Calculated properties

r2SCAN ΔSCF on r2SCAN+rVV10 geometries gives a surface Mo atom (bonded to O, H and 10 Mo; 1.2 Å below the adsorbate-free surface's top heavy atom; one of 2 alike) beside reacted SiH3(NiPr2) (split into C6H16NSi (on O) and H (on Mo)) on Mo(110), with half a layer of O in threefold hollows (2×1) (coverage 0.89 per nm²) (remark: its lab check passed, but had no case like this; other products may be lower) a core-level Mo 3d5/2 binding energy (from the Fermi level, calibrated to one measured line) of 228.04 eV, a core-level Mo 3d5/2 binding-energy shift (relative to the substrate's own line) of 0.14 eV, an initial-state part of the Mo 3d5/2 shift (relative to the substrate's own line) of 0.28 eV and a final-state (screening) part of the Mo 3d5/2 shift (relative to the substrate's own line) of -0.14 eV.